LDA predicts that a parallel bilayer of BN in Ab Ab stacking (+4% in-plane biaxial strain, sites labeled bottom to top, uppercase for anions and lowercase for cations) (remark: not checked against measurements) has an energy relative to Ab Bc stacking of 31.22 meV per unit cell and an interlayer distance between facing atomic planes of 3.621 Å.